{"compound": "AlAs2In2Sb", "space_group": "Imm2, orthorhombic", "method": "r²SCAN", "volume [Å³ per atom]": 28.7}
{"compound": "Cr2O4Zn", "space_group": "I4_1/amd, tetragonal", "method": "r²SCAN", "largest spin moment on one atom [μB]": 2.405}
{"compound": "Mo", "system": "(001) film, about 8 Å thick", "method": "PBEsol", "lattice constant a [Å]": 3.130, "mean distance to the nearest neighbour [Å]": 2.635, "height between the outermost atoms [Å]": 5.964}
{"compound": "(100) θ-Al2Cu surface", "system": "film thickness 9.1 Å", "method": "PBE", "mean distance to the nearest neighbour [Å]": 2.493, "distance between the film's outermost nuclei [Å]": 7.280, "shortest distance between two atoms [Å]": 2.443}
{"compound": "(001) GeLi surface", "space_group": "I4_1/amd, tetragonal", "system": "film thickness 17.1 Å", "method": "PET-OMat-S (machine-learned potential)", "surface energy [J/m²]": 0.40}
{"compound": "2H-Te2W", "system": "sheet, layer count 1", "method": "PBE0@PBE", "electron affinity [eV]": 2.89}
{"compound": "AuAgAl", "space_group": "R3m", "method": "RPBE", "density of states within about 0.2 eV of the Fermi level [states/eV per atom]": 0.252, "mean Fermi velocity [10⁵ m/s]": 10.76}
{"compound": "Cd2O4Sn", "system": "(010) film, roughly 10 Å in thickness, outermost Cd sites occupied by Zn", "method": "PBEsol", "remark": "doubtful", "height between the outermost atoms [Å]": 8.036}
{"compound": "Pb3SnTe4", "space_group": "R3m, rhombohedral", "system": "Bi substitutional on Sn, site fraction 1/4", "method": "optB88-vdW", "remark": "doubtful: it includes the strain energy of another functional's geometry", "substitution energy [eV]": 0.65}
{"compound": "Mo4Te3S5", "space_group": "P1", "system": "neutral Te-on-S antisite (site 5 of 5), 24-atom cell, from the pure elements", "method": "r2SCAN+D3(BJ)", "defect formation energy [eV]": 1.13}
{"compound": "InVC2", "space_group": "P63mc", "system": "(10-10) surface, 5.9 Å film", "method": "PBEsol", "mean distance to the nearest neighbour [Å]": 1.968, "distance between the film's outermost nuclei [Å]": 4.685, "shortest distance between two atoms [Å]": 1.877}
{"compound": "ordered Hf0.125Zr0.875N", "space_group": "C2/m, monoclinic", "system": "neutral Zr vacancy (site 4 of 4), 32-atom supercell, elemental reference states", "method": "r2SCAN+D3(BJ)-ATM", "remark": "doubtful: it includes the strain energy of another functional's geometry", "defect formation energy [eV]": 2.52}
{"compound": "Pt2S2Se4Ti", "space_group": "Cm, monoclinic", "system": "sheet, 2L", "method": "rev-vdW-DF2", "computed smallest direct gap [eV]": 0.415}
{"compound": "Al9NbTa2", "space_group": "C2/m, monoclinic", "system": "neutral Ta vacancy, 24-atom supercell, elemental reference states", "method": "PET-OMAD-S (machine-learned potential)", "defect formation energy [eV]": 1.94}
{"compound": "(11-20) wurtzite SZn surface", "system": "film thickness 5.7 Å", "method": "PBE+D3", "remark": "doubtful: it includes the strain energy of another functional's geometry", "surface energy [J/m²]": 0.77}
{"compound": "MnCoSb6", "space_group": "C2/m", "method": "r²SCAN", "density of states within about 0.4 eV of the Fermi level [states/eV per atom]": 0.337, "spin polarisation near the Fermi level [%]": -73.88, "largest spin moment on one atom [μB]": 2.588}
{"compound": "CuI6Ni2", "space_group": "C2/m, monoclinic", "system": "sheet, layer count 1", "method": "PBE+D3(BJ)", "remark": "not the ground state", "cleavage energy [J/m²]": 0.30}
{"compound": "(001) CuZr2 surface", "space_group": "I4/mmm, tetragonal", "system": "film thickness 11.0 Å", "method": "PBEsol", "work function [eV]": 4.05}
{"compound": "In", "space_group": "Im-3m, cubic", "method": "PBE", "lattice constant a [Å]": 3.814, "density [g/cm³]": 6.873, "mean distance to the nearest neighbour [Å]": 3.303, "shortest distance between two atoms [Å]": 3.303, "measured": "In (face-centred tetragonal, I4/mmm): density = 7.31 g/cm³ (293 K)"}
{"compound": "ordered Zn0.25Cd0.75", "space_group": "Immm, orthorhombic", "method": "PBEsol", "density of states within about 0.4 eV of the Fermi level [states/eV per atom]": 0.268, "Drude plasma energy (mean over directions) [eV]": 7.638, "resistivity times mean free path, ρλ (mean over directions) [10⁻¹⁶ Ω m²]": 11.38}
{"compound": "(10-10) N2TaZr surface", "space_group": "P-3m1, trigonal", "system": "film thickness 7.8 Å", "method": "optB88-vdW", "work function [eV]": 4.21}
{"compound": "LiPd3", "space_group": "Pm-3m, cubic", "method": "revPBE", "density of states within about 0.4 eV of the Fermi level [states/eV per atom]": 0.849}
{"compound": "double perovskite AgBr6Cs2In", "method": "PBEsol", "volume [Å³ per atom]": 32.5}
{"compound": "pseudocubic CdIn2Se4", "method": "r²SCAN", "volume [Å³ per atom]": 29.2}